Calculations on GeGa2Te4 in R3m with LDA yield an energy of formation of -0.18 eV/atom.
With PET-OMat-S (machine-learned potential), we obtain for GdRu2Si2 in I4/mmm, no. 139 a volume of 17.0 Å³/atom.
Calculations on PbS2O5 in P21/c, no. 14 with PBE yield a hole mass (harmonic mean over directions) of 1.516 m_e.
Calculations on KTiS2 in R-3m, no. 166 (+1.5% biaxial strain in the (11-20) plane) with MACE-MPA-0 (machine-learned potential) yield an energy relative to the unstrained cell of 3.253 meV/atom and a mean in-plane stress, positive in tension of 1.601 GPa.
With PBE, we obtain for In4PAsSb2 in P3m1 an energy of formation of -0.14 eV/atom.
With PBEsol, we obtain for TaIr3O8 in Cmmm, no. 65 a density of states within about 0.4 eV of the Fermi level of 0.345 states/eV per atom.
Calculations on IrNi7Si8 in Cm (at 4 GPa) with PBEsol yield a density of states within about 0.4 eV of the Fermi level of 0.258 states/eV per atom.
With r²SCAN, we obtain for Sr3HfTiO7 in I4mm, no. 107 (+1% biaxial strain in the (110) plane) a volume of 14.0 Å³/atom.
Calculations on ordered Mg0.5Zn0.5O in P-3m1, no. 164 (-2.4% uniaxial strain along [11-20]) with r²SCAN yield a lowest optical phonon at the zone centre (negative if imaginary) of 81.48 cm⁻¹.
Calculations on BiFeO2S in P4mm, no. 99 (+3% uniaxial strain along [110]) with PET-OMat-S (machine-learned potential) yield an energy relative to the unstrained cell of 7.730 meV/atom and a uniaxial stress, positive in tension of 4.942 GPa.
With PBE+U, we obtain for RbNaVO3 in Cmcm, no. 63 a volume of 15.4 Å³/atom.
Calculations on ordered PbZnS0.5Se1.5 in Pm, no. 6 with SevenNet-l3i5 (machine-learned potential) yield a lowest optical phonon at the zone centre (negative if imaginary) of 31.51 cm⁻¹.